formula	case	theory	remark	result
4H-SiC(0001), with one H on each top Si atom	etch step (*C)3SiH + HCl(g) → (*C)3SiCl + H2(g) (HCl replacing H), 0.98 nm² cell	RPBE//r2SCAN+rVV10	not checked against measurements; on the hexagonally stacked one of this polytype's two terraces	ΔE_ads prior to reaction (< 0 when bound) 0.03 eV; ΔE_rxn with reactants and products at infinite separation -0.61 eV; ΔE_rxn from isolated reactants to adsorbed products (before desorption) -0.61 eV; desorption energy of the gas-phase product 0.00 eV
monolayer MoS2, with one top S in 16 missing	etch step CCl4(g) → CCl3 (near the surface, with no covalent bond to it) + Cl (on 3 Mo) (CCl4 breaking its C-Cl bond), 1.40 nm² cell	RPBE//r2SCAN+rVV10	not checked against measurements	ΔE_ads before reaction (negative if bound) 0.27 eV
H-covered Si(001)-2×1	reaction Ge2H6(g) + H* → GeH3* + GeH4(g) (exchange with a surface group; the molecule's Ge atom gives one of its own H atoms to the leaving group, and takes the surface's) at a surface Ge atom next to Si, 2.36 nm² cell	rev-vdW-DF2//r2SCAN+rVV10	not checked against measurements	adsorption energy of the reactant before it reacts (negative values mean binding) -0.34 eV; energy of the separated products relative to the separated reactants -0.30 eV; energy of reaction from isolated reactants to adsorbed products, before any product desorbs -0.51 eV; product desorption energy 0.21 eV
bare (101) surface of anatase TiO₂	reaction HfCl4 → HfCl3* + Cl* (dissociative adsorption), 1.16 nm² cell	RPBE//r2SCAN+rVV10	not checked against measurements	adsorption energy of the reactant before it reacts (negative values mean binding) -0.19 eV; reaction energy from separated reactants to product -0.03 eV; reaction energy relative to the separated reactants, product at the best site found 0.04 eV
H-terminated Si(111) (one H per surface Si atom)	etch step (*Si)GeBr3 + HCl(g) → *SiH + GeBr3Cl(g) (HCl breaking the last Ge-Si back bond), 1.15 nm² cell	RPBE//r2SCAN+rVV10	not checked against measurements	ΔE_ads prior to reaction (< 0 when bound) 0.03 eV; ΔE_rxn with reactants and products at infinite separation -0.42 eV; ΔE_rxn from isolated reactants to adsorbed products (before desorption) -0.36 eV; desorption energy of the gas-phase product -0.07 eV
hydroxylated α-cristobalite SiO₂(101) with 4.9 single silanols per nm²	reaction O-Hf(C5H5)(NMe2)2* + H → O-Hf(C5H5)(NMe2)(NMeCH2)* + H2 (hydrogen abstraction by a radical; following O-H* + HfCp(NMe2)3 → O-Hf(C5H5)(NMe2)2* + HNMe2; the grafted Hf is bonded to one O of the surface), 1.63 nm² cell	RPBE//r2SCAN+rVV10	not checked against measurements	adsorption energy of the reactant before it reacts (negative values mean binding) 0.05 eV; energy of the separated products relative to the separated reactants -0.74 eV; energy of reaction from isolated reactants to adsorbed products, before any product desorbs -0.71 eV; product desorption energy -0.02 eV
clean SrO-terminated (001) surface of tetragonal SrTiO₃	etch step CF4(g) → CF3 (on 1 O and 1 Sr) + F (on 4 Sr and 1 Ti) (CF4 breaking its C-F bond), 1.21 nm² cell	HSE06-D3(BJ)//r2SCAN+rVV10	not checked against measurements	ΔE_ads before reaction (negative if bound) -0.27 eV; reaction energy relative to the separated reactants -3.24 eV
InF3(01-12)	ligand transfer F* + Hacac → acac* + HF, which hands acac to a top In atom (originally bonded to 6 F), 1.17 nm² cell	rev-vdW-DF2//r2SCAN+rVV10	not checked against measurements	ΔE_ads before reaction (negative if bound) -0.93 eV; energy of reaction from the isolated reactants to the adsorbed products, without desorption -0.59 eV; reaction energy with the surface in its lowest-energy configuration found, separated reactants to separated products -0.32 eV
β-Si₃N₄(0001), surface coverage 6.0 NH₂ nm⁻² and 6.0 NH nm⁻²	reaction N-H* + Hf(NMe2)4 → N-Hf(NMe2)3* + HNMe2 (first ligand exchange), 1.50 nm² cell	r2SCAN+rVV10	not checked against measurements	adsorption energy of the reactant before it reacts (negative values mean binding) -0.92 eV; energy of the separated products relative to the separated reactants -0.65 eV; energy of reaction from isolated reactants to adsorbed products, before any product desorbs -0.77 eV; product desorption energy 0.12 eV
bare amorphous InGaZnO4	etch step *In + *OH + HCl(g) → *In-Cl + H2O(g) (HCl turning OH into H2O, with its Cl going to In; once the site has reacted with 1 HCl), 1.16 nm² cell	r2SCAN+rVV10	not checked against measurements; one patch of a glass that a learned potential made; the reference surface relaxed to a lower form	ΔE_ads before reaction (negative if bound) -0.69 eV
hydroxylated bixbyite In2O3(111), with 3.4 bridging OH per nm²	reaction O-H* + HfCl4 → O-HfCl3* + HCl (first ligand exchange), 1.78 nm² cell	rev-vdW-DF2//r2SCAN+rVV10	not checked against measurements	adsorption energy of the reactant before it reacts (negative values mean binding) -2.11 eV; energy of reaction from isolated reactants to isolated products, at the best site identified -0.98 eV
clean, fully strained Si₀.₂₅Ge₀.₇₅(001)-2×1, lattice-matched in plane to Si (strain −3.0%)	reaction GeH4(g) → GeH3* + H* (dissociative adsorption) at the two atoms of one dimer (bare Si and bare Si), 2.36 nm² cell	r2SCAN+rVV10	not checked against measurements; one random arrangement of the alloy	adsorption energy of the reactant before it reacts (negative values mean binding) -0.42 eV; reaction energy relative to the separated reactants, product at the best site found -2.32 eV
bare Nb(110) facet	reaction SiMe3(NMe2) → SiMe3* + NMe2* (dissociative adsorption), 1.23 nm² cell	RPBE//r2SCAN+rVV10	not checked against measurements; its electronic state is in doubt	adsorption energy of the reactant before it reacts (negative values mean binding) 0.51 eV
HfF₄(100) slab	ligand transfer F* + Al(CH3)3 → CH3* + AlF(CH3)2, which hands CH3 to a top Hf atom (originally bonded to 6 F), 1.52 nm² cell	RPBE//r2SCAN+rVV10	not checked against measurements	ΔE_ads before reaction (negative if bound) -0.16 eV; ΔE (separated reactants → separated products) 0.33 eV; energy of reaction from the isolated reactants to the adsorbed products, without desorption -0.29 eV; E_des of the gaseous product 0.61 eV
hydroxylated MgO(111) with 13.1 bridging OH per nm²	reaction OH* + CF3COOH → O2CCF3* + H2O (surface group's replacement), 0.91 nm² cell	rev-vdW-DF2//r2SCAN+rVV10	not checked against measurements	adsorption energy of the reactant before it reacts (negative values mean binding) -0.06 eV; energy of the separated products relative to the separated reactants -0.75 eV; energy of reaction from isolated reactants to adsorbed products, before any product desorbs -1.22 eV; product desorption energy 0.47 eV
Ge(100)-2×1 with the dangling bond of every dimer atom saturated by one F	etch step (*Ge)2(*GeF)GeF + HF(g) → (*Ge)(*GeF)GeF2 + *GeH (HF breaking the Ge-Ge back bond), 1.28 nm² cell	HSE06-D3(BJ)//r2SCAN+rVV10	not checked against measurements	ΔE_ads prior to reaction (< 0 when bound) -0.47 eV; product energy relative to the separated reactants 0.37 eV
H-covered InP(001)-2×2	reaction Al(CH3)3(g) + H* → Al(CH3)2* + CH4(g) (exchange with a surface group; the molecule's C atom bonds to the surface group's H atom, and the rest of the molecule stays on the surface) at a surface P atom, one H on each dimer, 1.39 nm² cell	ωB97M-V//r2SCAN+rVV10	not checked against measurements	adsorption energy of the reactant before it reacts (negative values mean binding) -1.13 eV; energy of the separated products relative to the separated reactants -0.90 eV; energy of reaction from isolated reactants to adsorbed products, before any product desorbs -1.15 eV; product desorption energy 0.24 eV
hydroxylated m-HfO₂(001) with 7.6 bridging OH groups per nm²	reaction O-H* + Hf(NEtMe)4 → O-Hf(NEtMe)3* + HNEtMe (first ligand exchange), 1.06 nm² cell	rev-vdW-DF2//r2SCAN+rVV10	not checked against measurements; crowded by its periodic images	adsorption energy of the reactant before it reacts (negative values mean binding) -1.78 eV
uncovered monoclinic ZrO₂ (1̄11)	ligand transfer O* + Hacac → O-H* + acac*, which hands acac to a top Zr atom (originally bonded to 6 O), 1.33 nm² cell	RPBE//r2SCAN+rVV10	not checked against measurements	ΔE_ads before reaction (negative if bound) -0.01 eV; reaction energy relative to the separated reactants -0.50 eV; reaction energy (from the separated reactants to the product, in the surface's lowest form found) -0.78 eV
clean GaN(101̄0) surface under +3.0% in-plane strain	reaction Ga(CH3)3(g) → Ga(CH3)2* + CH3* (dissociative adsorption; Ga(CH3)2 goes to the N atom and CH3 to the Ga atom) at two bonded surface atoms (bare Ga and bare N), 1.40 nm² cell	RPBE//r2SCAN+rVV10	not checked against measurements	adsorption energy of the reactant before it reacts (negative values mean binding) -0.16 eV; reaction energy from separated reactants to product -1.18 eV
AlN(101̄0) terminated by Al–NH₂ and N–H groups (one per surface Al and N, respectively)	reaction N-AlMe(OiPr)* + NH2 → N-Al(OiPr)(CH2)* + NH3 (hydrogen abstraction by a radical; following N-H* + AlMe2(OiPr) → N-AlMe(OiPr)* + CH4; the grafted Al is bonded to one N and one NH2 of the surface), 0.93 nm² cell	RPBE//r2SCAN+rVV10	not checked against measurements; no other adsorption site was searched	ΔE_ads of the pre-reaction complex (negative when bound) 0.00 eV
clean (0001) face of α-phase Al₂O₃	etch step PF3(g) → F (on 1 Al) + PF2 (on 1 Al and 1 O) (PF3 breaking its P-F bond), 1.37 nm² cell	rev-vdW-DF2//r2SCAN+rVV10	not checked against measurements	ΔE_ads prior to reaction (< 0 when bound) -0.73 eV; product energy relative to the separated reactants -1.97 eV
clean GaAs (110)	reaction Al(CH3)3(g) → Al(CH3)2* + CH3* (dissociative adsorption; Al(CH3)2 goes to the As atom and CH3 to the Ga atom) at two bonded surface atoms (bare Ga and bare As), 1.35 nm² cell	ωB97M-V//r2SCAN+rVV10	not checked against measurements	adsorption energy of the reactant before it reacts (negative values mean binding) -1.22 eV; reaction energy from separated reactants to product -1.40 eV
Ru(0001), with a quarter layer of O in hcp hollows (2×2)	etch step *Ru + *OH + HBr(g) → *Ru-Br + H2O(g) (HBr turning OH into H2O; once the site has reacted with 1 HBr), 1.01 nm² cell	RPBE//r2SCAN+rVV10	not checked against measurements; the reference surface relaxed to a lower form	ΔE_ads before reaction (negative if bound) 0.40 eV; energy of reaction at the most favorable site found, from isolated reactants to desorbed products -1.48 eV; energy of reaction from the isolated reactants to the adsorbed products, without desorption -0.92 eV
hydroxylated wurtzite ZnO(0001), with 5.6 bridging OH per nm²	reaction O-H* + GaCl3 → O-GaCl2* + HCl (first ligand exchange), 1.08 nm² cell	HSE06-D3(BJ)//r2SCAN+rVV10	not checked against measurements; the polar slab has an unscreened field	adsorption energy of the reactant before it reacts (negative values mean binding) -3.25 eV; energy of the separated products relative to the separated reactants -1.54 eV; energy of reaction from isolated reactants to adsorbed products, before any product desorbs -2.07 eV; product desorption energy 0.53 eV